With HSE06, we obtain for WO2F2 (space group R3c) a calculated direct gap E$_{g}$^dir of 5.07 eV.
With r2SCAN, we obtain for hexagonal Cu$_{3}$Sc$_{2}$GaO$_{6}$ (space group #182) a mean atomic volume of 12 Å³/atom.
With r2SCAN, we obtain for Cr5B6 (space group Cmmm) a bulk elastic modulus of 253 GPa.
Calculations on tetragonal ScVGe(001) (space group #129) with r2SCAN yield a r2SCAN energy change on adsorption of CH$_{4}$ without dissociation of -0.14 eV.
With r²SCAN+rVV10, we obtain for NaCa2YTe4 (space group P2/m) a density ρ of 4.67 g/cc, an energy above the convex hull of competing phases of 35 meV/atom and a cohesive energy of 4.21 eV per atom.
With r2SCAN, we obtain for tetragonal Li$_{3}$Cu$_{2}$Al$_{5}$S$_{10}$ (space group #122) a high-frequency dielectric constant ε$_{∞}$ (r2SCAN) of 4.77.
Calculations on the (101) surface of Ag2Ga2SeS3 (space group C2) with r2SCAN yield a specific surface energy of 0.5 J/m2.
Calculations on rhombohedral TiSn$_{4}$Ge$_{3}$O$_{12}$ (space group #148) with DD-RSH-CAM with spin-orbit coupling yield a calculated bandgap energy of 3.8 eV.
Calculations on monoclinic Na$_{2}$CaLa$_{2}$V$_{3}$O$_{13}$ (space group #11) with r²SCAN+U yield a calculated bandgap energy of 0.8 eV.
In the lab, Pd (Fm-3m) shows a density of 12 g/cm³ (near STP) and a cohesive energy of 90 kcal/mol (298 K). Calculations on Pd (no spin) with r2SCAN yield a density ρ of 11.84 g/cc, a cohesive energy of 4.09 eV per atom and a density of states at the Fermi level of 2.314 per eV per atom.
Calculations on rhombohedral EuSn(BO$_{3}$)$_{2}$ (space group #148) with r2SCAN (remark: the magnetic order is undecided) yield a magnetization M of 0.7 μB per atom.
Calculations on monoclinic BaPbAl$_{4}$O$_{2}$(BO$_{3}$)$_{4}$ (space group #11) with r2SCAN yield a mean atomic volume of 13 Å³/atom.
Calculations on monoclinic B$_{2}$SO$_{6}$ (space group #12) with r²SCAN+rVV10 yield a mean atomic volume of 13 Å³/atom.
Calculations on tetragonal Pd$_{7}$GaAs$_{2}$(116) (space group #139) with r2SCAN yield a workfunction of 4.8 eV.
With r2SCAN, we obtain for monoclinic Ta$_{2}$FeOsAl$_{2}$(10$\bar{1}$) (space group #12) a specific surface energy of 2.6 J/m2.
With r²SCAN+U+rVV10, we obtain for rhombohedral CoTeO$_{3}$ (space group #148) a magnetization M of 0.0 μB per atom.